1. CdZnTe2(010) surface (Cm), t_film = 11.1 Å: GGA-PBEsol ionization energy 5.20 eV
2. Sn2Ge2SeTe3 (Pm), nanosheet, number of layers: 1: rev-vdW-DF2 (remark: doubtful) ionization energy 4.08 eV